r2SCAN+rVV10 gives BeTe(100) (F-43m) with a CoGe2(111) (Cmce) overlayer, lattice match 2 (remark: this method failed a lab check: work of separation) a work of interfacial separation of 1.04 J/m^2. r2SCAN+rVV10 gives NbB(010) (Cmcm) with an Au(100) (Fm-3m) overlayer, lattice match 2 a work of interfacial separation of 3.60 J/m^2, a minimum atom–atom distance between film and substrate of 2.67 angstrom and a contact potential difference Φ(Au) − Φ(NbB) of 1.09 eV.